Formula, Symmetry, System, Functional, Calculated E_gap [eV]
orthorhombic Ge1 Mo1 Si3 W1(0 1 0), Cmcm, 7.9 Å thin film, DFT-r2SCAN, 0.00